PBE predicts that NaBaGdTe3 in Cmcm has a volume of 35.0 Å3/atom. PBE predicts that FeScSbO6 in P312 has a magnetization M of 0.22 μB/atom. r2SCAN predicts that FeMnRh2 in Fm-3m has a volume of 13.8 Å3/atom. r2SCAN+rVV10 predicts that C2K2O6Sr in R-3m has a bulk modulus K of 53 GPa. r2SCAN predicts that 2H-BaCoO3 has a lowest plasma frequency ωp along any direction of 0.77 eV, a maximum directional plasma frequency ωp,max of 2.57 eV, an rms group velocity of electrons at the Fermi energy of 1.56 10⁵ m/s, a resistivity–mean free path product of 33.3 10⁻¹⁶ Ω m², a (ρλ)_min (best transport axis) of 14.7 10⁻¹⁶ Ω m² and a ρλ figure of merit along the least favorable axis of 90.3 10⁻¹⁶ Ω m². r2SCAN+rVV10 gives NaZn(CO3)(OH) in Pc a formation enthalpy of -1.64 eV/atom. r2SCAN+rVV10 predicts that CI2Lu2 in R-3m has a magnetization M of 0.00 μB/atom. PBE predicts that BaMnF4 in Cmc21 has a density of 4.49 g cm⁻³, an energy above the lowest-energy combination of other phases of 0 meV per atom and a cohesive energy of 4.85 eV/atom. In experiments on it, the density is 4.59 g/cm³. r2SCAN+U predicts that Br4Li2Mn in Cmmm has a magnetization M of 0.00 μB/atom. r2SCAN gives Al2CrSe4 in C2/m a density of 4.15 g cm⁻³, an energy above the lowest-energy combination of other phases of 40 meV per atom and a cohesive energy of 3.87 eV/atom. PBE force theorem gives ZrFeH3 in Cmcm (transition: Néel) a θCW (magnetic force theorem) of -176 K. r2SCAN+D4 predicts that LiCd(OH)3 in R3c has a magnetization M of 0.00 μB/atom. r2SCAN+U predicts that FeO4Rb3 in I-42m has a formation enthalpy of -1.42 eV/atom. r2SCAN+rVV10 predicts that NdSSe in Immm has a density of 5.43 g cm⁻³ and an energy above the lowest-energy combination of other phases of 32 meV per atom. PBEsol gives CrKO6V in P-1 a calculated band-gap energy of 1.84 eV. PBE gives Cu3Au-type MnPt3 a formation enthalpy of -0.34 eV/atom. HSEsol gives LiBaYAs2 in I-4m2 a calculated band-gap energy of 1.07 eV. r2SCAN gives Al2Co2FeTi in I4/mmm a max. atomic moment of 0.63 μ_B, a net magnetization of 0.00 T, an abs((N_↑ − N_↓)/(N_↑ + N_↓)) at EF of 0.0 % and a magnetic energy difference ΔE = E_other − EFM (lowest-energy other order) of -17 meV per magnetic atom. r2SCAN+U+rVV10 gives TiBr2F in Immm a calculated band-gap energy of 1.61 eV. r2SCAN predicts that Cu4Li4MnP in P4/n has a density of 4.75 g cm⁻³, an energy above the lowest-energy combination of other phases of 229 meV per atom, a cohesive energy of 2.97 eV/atom and a DOS at the Fermi level of 0.22 per eV per atom. r2SCAN gives SiSn2Ti5 in I4/mcm a density of 6.01 g cm⁻³, an energy above the lowest-energy combination of other phases of -23 meV per atom, a cohesive energy of 4.88 eV/atom and a DOS at the Fermi level of 0.66 per eV per atom. r2SCAN+rVV10 gives BiBrO2Ra in Cmcm a density of 7.57 g cm⁻³, an energy above the lowest-energy combination of other phases of -98 meV per atom and a cohesive energy of 4.41 eV/atom. r2SCAN gives Cd3CuKS4 in Cm a magnetization M of 0.00 μB/atom. rev-vdW-DF2 gives N3S4Cl in Fmm2 a calculated band-gap energy of 1.30 eV.